Computed values

C at an interstitial site in Co [P63/mmc] (FM, p_CH4 = p_H2 = 1 bar, compound phases excluded) was studied in r2SCAN on rescaled RPBE geometries (remark: the same calculation in RPBE missed its lab check on heats of solution; this functional tends to overestimate metals' moments), where its base-10 logarithm of the solid solubility of carbon at 100 °C in atoms per matrix atom equals -23.3, its base-10 logarithm of the solid solubility of carbon at 400 °C in atoms per matrix atom equals -10.6 and its base-10 logarithm of the solid solubility of carbon at 800 °C in atoms per matrix atom equals -4.5.
C at an interstitial site in ZrB2 [P6/mmm] (CH4/H2 atmosphere at 1 bar per gas, in the absence of compound formation) was studied in PBEsol on rescaled r2SCAN geometries (remark: not checked against measurements), where its base-10 logarithm of the solid solubility of carbon at 100 °C in atoms per matrix atom equals -69.3, its base-10 logarithm of the solid solubility of carbon at 400 °C in atoms per matrix atom equals -36.2 and its base-10 logarithm of the solid solubility of carbon at 800 °C in atoms per matrix atom equals -20.6.
C at an interstitial site in Ti5Si3 [P63/mcm] (CH4/H2 atmosphere at 1 bar per gas, in the absence of compound formation) was studied in r2SCAN+rVV10 on rescaled r2SCAN geometries (remark: not checked against measurements; beyond the dilute limit, so only a formal value), where its base-10 logarithm of the solid solubility of carbon at 100 °C in atoms per matrix atom equals 21.2, its base-10 logarithm of the solid solubility of carbon at 400 °C in atoms per matrix atom equals 13.7 and its base-10 logarithm of the solid solubility of carbon at 800 °C in atoms per matrix atom equals 10.5.
Interstitial C in Pd2Si [P-62m] (under 1 bar each of CH4 and H2, if no compound forms) was studied in r2SCAN meta-GGA (remark: not checked against measurements), where its base-10 logarithm of the solid solubility of carbon at 100 °C in atoms per matrix atom equals -41.7, its base-10 logarithm of the solid solubility of carbon at 400 °C in atoms per matrix atom equals -21.0 and its base-10 logarithm of the solid solubility of carbon at 800 °C in atoms per matrix atom equals -11.1.
Within RPBE on rescaled r2SCAN geometries, C at an interstitial site in TiN [Fm-3m] (host N forced off its site and replaced there by C, exposed to 1 bar CH4 + 1 bar H2, compound formation suppressed) (remark: not checked against measurements) is found to have a base-10 logarithm of the solid solubility of carbon at 100 °C in atoms per matrix atom of -80.2, a base-10 logarithm of the solid solubility of carbon at 400 °C in atoms per matrix atom of -41.9 and a base-10 logarithm of the solid solubility of carbon at 800 °C in atoms per matrix atom of -23.8.